Calculated properties

PBE0-D3(BJ)/SMD//B3LYP-D4 gives the aqueous-phase reaction of OH⁻ with SiH$_2$(OH)-Si(OH)$_3$ (Si cluster model) that breaks the Si-Si bond (3 further explicit waters, etchant at 1 mol/L, associative path) (remark: this method missed its lab check; the change with temperature is unreliable) a log₁₀(k$_{TST}$/s⁻¹) per bond (80 °C, [etchant] = 1 M) of 3.8. PBEsol ΔSCF on r2SCAN+rVV10 geometries gives a surface Hf atom (bonded to 6 O, and to F of the adsorbate; 1.1 Å below the adsorbate-free surface's top heavy atom) beside intact adsorbed hexafluoroacetylacetone (enol) on bare monoclinic HfO2(-111) (coverage 0.76 per nm²) (remark: its lab check passed, but had no case like this; at best metastable, as a reacted form is lower; less sure for a transition metal in a compound) an E$_B$(Hf 4f7/2) − E$_B$(substrate Hf 4f7/2) of 0.14 eV.